DFT results

Q: What does r²SCAN+rVV10 give for a GdIr$_{2}$Si$_{2}$(100) slab (space group P4/nmm)?
A: The surface energy is 2.11 J/m².

Task: estimate the HSE06 result for Cu$_{2}$CdSiSeS$_{3}$ (space group Cm) (temperature: 300).
Answer: lattice thermal conductivity in its best direction at 300 K by the Boltzmann equation in HSE06 4.51 W/(m K), mean lattice thermal conductivity with one isotope of each element at 300 K by the Boltzmann equation in HSE06 3.98 W/(m K), share of the heat-carrying phonons' scattering that is by four-phonon collisions at 300 K by the Boltzmann equation in HSE06 14.3 %, free path beyond which half of the heat is carried at 300 K by the Boltzmann equation in HSE06 126.1 nm, lattice thermal conductivity along a at 300 K by the Boltzmann equation in HSE06 4.51 W/(m K) and lattice thermal conductivity along b at 300 K by the Boltzmann equation in HSE06 4.19 W/(m K)